First-principles data

## gaseous AlBr3(SMe2)⁺, doublet, cation of: tribromo(dimethyl sulfide)aluminium
ωB97X-D3(BJ) results
maximum Br-Al-S angle: 110 deg